## (0001) face of ruthenium with 25% of its hcp hollows filled by oxygen in a 2×2 superstructure, Cl atom (bonded to 3 Ru of the surface) of reacted SiMe2Cl2 (split into C2H6ClSi (on O and Ru) and Cl (on Ru)), surface coverage 0.99 nm⁻²
PBEsol ΔSCF on r2SCAN+rVV10 geometries results
remark: its lab check passed, but had no case like this; other products may be lower
Cl 2p3/2 core-electron binding energy (CEBE) from E_F on a scale anchored to one measured line: 198.68 eV

## bare monoclinic ZrO2(-111), Cl atom (in AlCl2; bonded to Al, and to Zr of the surface) of reacted AlCl3 (split into AlCl2 (on O and Zr) and Cl (on Zr)), coverage 0.75 per nm²
HSE06 ΔSCF on r2SCAN+rVV10 geometries results
remark: its lab check passed, but had no case like this; other products may be lower
Cl 2p3/2 XPS peak position on a binding-energy scale zeroed at the adsorbate-free surface's vacuum level and calibrated with one measured line: 204.31 eV